Calculations on Ga1 Rh1 Sc4 Zn2 (R-3m) with DFT (r2SCAN) yield a dip position in the reflection spectrum of 480 nm and a minimum reflectance of the dip of 40 %. Calculations on Mn1 Pd1 Sc2 (P4/mmm) with DFT (r2SCAN) yield a d ln μ/d ln V of the magnetic moment μ of 0.55 and an inverse volume compressibility of 83.6 GPa. With DFT (r2SCAN), we obtain for rock-salt EuO a heat of formation of -3.03 eV/atom. In experiments on EuO (Fm-3m), the formation enthalpy is -592 kJ/mol (298 K). Calculations on Br4 Cl2 In2 Np1 (C2/m) with r²SCAN+rVV10 yield an effective mass of electrons along the crystallographic a axis of 5.7 mₑ, an electron effective mass along the b axis of 6.1 mₑ and an effective electron mass along c* of 35 mₑ. With DFT (r2SCAN), we obtain for Cu2 Se3 Si1 (Imm2) a volume of 20.7 Å³/atom. With DFT (r2SCAN), we obtain for Au10 Mg6 Zn1 (P-31m) a ħω_p of 6.08 eV, a Fermi-surface rms average of v_F of 9.02 ×10⁵ m/s, a product of resistivity and mean free path of 13.1 ×10⁻¹⁶ Ω m², a minimum plasma energy ħω_p of 5.99 eV, a max. plasma freq. of 6.26 eV and a resistivity–mean free path product along the best axis of 11.9 ×10⁻¹⁶ Ω m². With r²SCAN+rVV10, we obtain for C4H8N4O2 (P-1) an effective mass of electrons at an angle of 6° to [01−1] of 1.5 mₑ, an effective mass of electrons at an angle of 15° to [1−1−1] of 5.1 mₑ and an electron effective mass at 19° from the a axis of 20 mₑ. Calculations on Pt3Zn7 (C2/m) with DFT (r2SCAN) yield a bulk modulus K of 151 GPa.